Simulation summary

Pb$_{4}$AuRh [I422] (-1% biaxial strain in the (001) plane) was studied in DFT-PBE, where its calculated bandgap energy equals 0.0 eV.
Within DFT-r2SCAN, ordered Ga$_{0.5}$Al$_{0.5}$P [Cm] (remark: doubtful) is found to have an average electron effective mass of 0.31 m_0.